Calculated properties

We ran DFT-PBEsol on a neutral Mg vacancy in Li$_3$Mg$_2$ intermetallic in P$\bar{1}$ (35-atom simulation cell) and found that its density of states within about 0.4 eV of the Fermi energy is 0.462 states/eV per atom.